Computed values

When an O atom (neighbours Ga at 1.77 Å (which has 4 O), Zn at 1.94 Å (4 O), Zn at 1.96 Å (3 O)) in low-density amorphous InGaZnO4 (4.75 g/cm³) (non-defective cell, melt-quench realization 7, spectrum broadened by 1 eV, photon energies calibrated using the experimental ZnO peak) is calculated with r2SCAN with half a core hole (remark: such values missed their lab check; a learned potential made the glass), the oxygen K-edge photoabsorption onset (defined by σ reaching 0.25 Mb) is 532.13 eV, the center of gravity of the O K-edge absorption from 528 to 548 eV is 538.94 eV, the energy position of peak 1 of 3 in the O K-edge X-ray absorption near-edge structure is 534.3 eV, the O K-edge NEXAFS peak energy (2nd peak out of 3) is 537.1 eV and the energy of the 3rd of 3 peaks in the O K-edge XAS spectrum is 538.8 eV.